Computed values

[r2SCAN] osmium ruthenium nitride OsRuN4 [P2/m, No. 10], 1 + 1 superlattice: average bond length from Ru to its 6 closest atoms = 2.088 angstrom, average bond length from Os to its 6 closest atoms = 2.076 angstrom